First-principles data

When TiN (001) in contact with corundum-structured In2O3 (0001) is calculated with r²SCAN+rVV10 (remark: this method failed a lab check: a work of adhesion's change between two substrates), the W_sep is 1.31 J m-2, the work of adhesion (limited to the metal's work of cohesion) is 1.31 J m-2 and the contact angle is 105 deg.

We ran r²SCAN+rVV10 on Fm-3m Pd(111) on P-3m1 SrMg2Sb2(0001) (remark: this method failed a lab check: work of separation) and found that its W_sep is 2.23 J m-2.